DFT results

Q: What does r2SCAN give for Ni at the Σ9 symmetric tilt boundary with GB plane (114) and tilt axis [1-10] in bcc Mo (0.84 nm² per solute atom) (remark: not checked against measurements)?
A: The segregation energy to the free surface, referenced to a substitutional solute in bulk Mo, without solute migration to another surface site after cleavage (negative favours segregation) is -1.50 eV.